First-principles data

PET-OMAD-S (machine-learned potential) predicts that ZnHg4STe4 [Imm2] has a volume of 31.1 Å³/atom.